Computed values

[HSE06+D3] Sn₂Sb₂Te₄S in P3̄m1, trigonal: computed band gap E_g = 0.2 eV